DFT results

formula, symmetry, case, functional, remark, result
Nb4WMo, No. 164, -, r2SCAN, -, "average DOS within approximately ±0.2 eV of the Fermi level 0.944 states/eV per atom; isotropically averaged Drude plasma energy 7.546 eV; Drude ħω_p (ab-plane component) 7.542 eV; bare c-axis plasma frequency ωp,c 7.553 eV; directionally averaged resistivity–mean free path product 6.117 10⁻¹⁶ Ω m²; in-plane ρλ product 6.144 10⁻¹⁶ Ω m²"
RuCuNiAl3, No. 156, -, optPBE-vdW, -, average DOS within approximately ±0.2 eV of the Fermi level 0.525 states/eV per atom
Mg4PdSn, No. 97, in the Mg4PdAl lattice, HSE06, -, average DOS within approximately ±0.2 eV of the Fermi level 0.347 states/eV per atom
WC-type ZrSe, P-6m2, -, BEEF-vdW, -, average DOS within approximately ±0.2 eV of the Fermi level 0.105 states/eV per atom
Ir2PdZn3, Cmmm, -, HSE06, -, average DOS within approximately ±0.2 eV of the Fermi level 0.265 states/eV per atom
Ta3As, Pm-3n, on the lattice of V3As, r2SCAN, doubtful, average DOS within approximately ±0.2 eV of the Fermi level 0.319 states/eV per atom
Zr2CO, R-3m, at 4 GPa, HSE06, -, average DOS within approximately ±0.2 eV of the Fermi level 0.232 states/eV per atom; average vF 7.679 10⁵ m/s
Sr2CaAu, No. 38, -, r2SCAN, -, average DOS within approximately ±0.2 eV of the Fermi level 0.684 states/eV per atom; average vF 3.802 10⁵ m/s; isotropically averaged Drude plasma energy 2.848 eV; directionally averaged resistivity–mean free path product 27.79 10⁻¹⁶ Ω m²